According to HSE06 hybrid DFT, ErSiBO5 [P21/c] (remark: 4f levels left out) has a calculated least direct gap of 7.47 eV.
According to r2SCAN meta-GGA, Li7Ta11N16 [P2/c] has a net magnetic moment of 0.00 μB per atom.
At the r2SCAN+U level, NiGe2F6 [Pa-3] shows a density of 3.61 g/cm³ and an energy above competing phases of 29 meV/atom.
At the NEVPT2 level, Mg4Sn5O14 [P-1] shows an energy of Ni²⁺'s ³T2 band of 0.87 eV, an energy of Ni²⁺'s ³T1(F) band of 1.49 eV and an energy of Ni²⁺'s ³T1(P) band of 3.13 eV.
According to the study of a defect (r2SCAN+rVV10, against HSE06's band edges), Al on the Sn site (Al_Sn) in Ca2SnON2 [P-3m1] has a defect's formation energy in mid-gap, under the growth that favours it of 1.44 eV.
At the r2SCAN meta-GGA level, an Ac2GaAlO6(101) slab [P4/mmm] shows a surface energy of 1.47 J/m².
At the r2SCAN meta-GGA level, sulvanite Cu3NbTe4 [P-43m] shows a density of 6.23 g/cm³ and a cohesive energy of 3.76 eV/atom.
At the r2SCANh level, LiSrAs [Pnma] shows a net magnetic moment of 0.00 μB per atom.
According to r2SCAN meta-GGA, a Pd3B2(100) slab [Pbcn] has a work function of 4.94 eV.
According to r2SCAN+rVV10, Cs20Li2Ag8BiTa9Te40 [F222] has a bulk modulus of 15 GPa.
According to r2SCAN meta-GGA, He in an interstitial position (He_i) in ScZr6N8 [Fm-3m] (remark: in a cell of 15 atoms) has a binding energy of one added He atom of -0.70 eV and a volume that one added He atom takes up of 1.4 Å³.
According to r2SCAN meta-GGA, WRu2Ir [Pmm2] has a shear modulus of 200 GPa and a Young's modulus of 504 GPa.
According to r2SCAN meta-GGA, a gamma-Sr3WO6(010) slab has a surface energy of 0.93 J/m².
According to r2SCAN+D4, MoTe2 [R32] has a net magnetic moment of 0.00 μB per atom.
According to r2SCAN+rVV10, Ga4Al5Sb9 [P3m1] has a volume of 28.9 Å³ per atom.
According to r2SCAN+U, Fe8Sb2O15 [R32] has a bulk modulus of 46 GPa.
At the r2SCAN+U level, Ba4Ni4MoO3(PO4)(P2O7)3 [P1] (remark: the magnetic order is undecided) shows a net magnetic moment of 0.02 μB per atom.
As measured, CuGeO3 (orthorhombic, Pmma) has a bulk modulus of 39.5 GPa (hydrostatic pressure medium, high-pressure X-ray diffraction). At the r2SCAN+U+rVV10 level, CuGeO3 [C2/m] shows a bulk modulus of 79 GPa.
At the HSE06 hybrid DFT level, LaCrTeO6 [P-31c] shows a calculated least direct gap of 4.58 eV.
According to r2SCAN meta-GGA, TaNbSi [Fmmm] has a formation energy of -0.62 eV per atom.
According to r2SCAN meta-GGA, a Zr3O3N2(010) slab [Cm] has a surface energy of 1.20 J/m².
According to r2SCAN meta-GGA, K2Hf2O5 [C2/m] has a bulk modulus of 59 GPa.
At the DD-RSH-CAM with spin-orbit coupling level, RaWS4 [P4/nbm] shows a calculated excess of the least direct gap over the band gap by DD-RSH-CAM of 0.31 eV.
At the r2SCAN meta-GGA level, TaPtAl [Imma] shows a density of 14.37 g/cm³, an energy above competing phases of 68 meV/atom, a cohesive energy of 6.48 eV/atom and a states at Fermi level of 0.49 per eV per atom.
According to HSE06 hybrid DFT, Na4In2Te3 [R-3m] has a calculated band gap of 1.54 eV.
According to r2SCAN meta-GGA, LiSiAsTe [Pca2_1] has a net magnetic moment of 0.00 μB per atom.
At the r2SCAN+U+rVV10 level, KCu3O4 [Cmmm] shows a volume of 13.9 Å³ per atom.
According to HSE06+D3, Hg3(BF4)2F4 [P-3c1] has a calculated band gap of 3.57 eV.
According to r2SCAN+rVV10, a RbScTe2(10-10) slab [P6_3/mmc] has a surface energy of 0.45 J/m².
According to r2SCAN with the RPA's correction, a neutral O-site vacancy (V_O) in Y3AuO6 [P-1] has an energy of a vacancy of O with the RPA's correction of 2.70 eV.
At the the study of a defect (r2SCAN, against HSE06's band edges) level, O vacancy in LiTa5O13 [Pc] shows a mid-gap formation energy of an O vacancy at the oxygen-poor limit of -1.67 eV.
At the r2SCAN meta-GGA level, BaLaPt50 [R-3] shows a bulk modulus of 227 GPa.